Computed values

ordered CuGa0.5Al0.5O2 (P-3m1, no. 164) was studied in DFT-PBE (remark: doubtful: it includes the strain energy of another functional's geometry), where its ΔE_f equals -1.7 eV atom⁻¹.

Within LAK, Ti4Mo2BN (P-3m1) (remark: doubtful: it includes the strain energy of another functional's geometry) is found to have a ΔE_f of -0.4 eV atom⁻¹.

Within DFT (LDA), Co3PdSi8 (Cmmm, no. 65) is found to have a ΔE_f of -0.5 eV atom⁻¹.

SnZrPb2O6 (Fm-3m, no. 225) was studied in DFT-PBE, where its ΔE_f equals -1.9 eV atom⁻¹.

Within DFT-PBEsol, V4C3N (Pm-3m, no. 221) is found to have a ΔE_f of -0.7 eV atom⁻¹.

ordered SrZr0.5Ti0.5O3 (P4/mmm, no. 123) was studied in DFT-PBEsol, where its ΔE_f equals -3.3 eV atom⁻¹.

Within DFT-PBE, ordered Li0.5Na0.5O (P4/mmm, no. 123) is found to have a ΔE_f of -0.6 eV atom⁻¹.

Within PET-OMAD-S (machine-learned potential), Nb2TaP3 (P-3m1, no. 164) is found to have a ΔE_f of -0.6 eV atom⁻¹.

Within TPSS, Cu2AuAsS4 (P-42m, no. 111) (remark: doubtful: it includes the strain energy of another functional's geometry) is found to have a ΔE_f of 0.0 eV atom⁻¹.

Within DFT (LDA), MgCuS2 (P-4m2, no. 115) is found to have a ΔE_f of -0.8 eV atom⁻¹.

GeHgSTe (P4/mmm, no. 123) was studied in r2SCAN+SOC, where its ΔE_f equals 0.0 eV atom⁻¹.

Within MACE-MPA-0+D3(BJ) (machine-learned potential), Al2ScInSe6 (Cm, no. 8) is found to have a ΔE_f of -0.9 eV atom⁻¹.

Within r2SCAN+rVV10, W3GeO8 (Pmmm, no. 47) (remark: doubtful: it includes the strain energy of another functional's geometry) is found to have a ΔE_f of -2.0 eV atom⁻¹.

Within PET-MAD-S 1.6 (machine-learned potential), AlBP2 (P3m1, no. 156) is found to have a ΔE_f of -0.3 eV atom⁻¹.

A 2D sheet of ordered W0.5Mo0.5Te2 was studied in DFT-PBE (remark: doubtful: it includes the strain energy of another functional's geometry), where its ΔE_f equals -0.2 eV atom⁻¹.

Ga2AlAs3 (Cc) was studied in DFT (LDA) (remark: doubtful: it includes the strain energy of another functional's geometry), where its ΔE_f equals -0.4 eV atom⁻¹.